First-principles data

Task: estimate the DFT (PBEsol) result for the (111) surface of NiAg3 in Pm-3m (11.3 Å film) (remark: doubtful).
Answer: DOS within ~0.2 eV of EF 0.523 states/eV per atom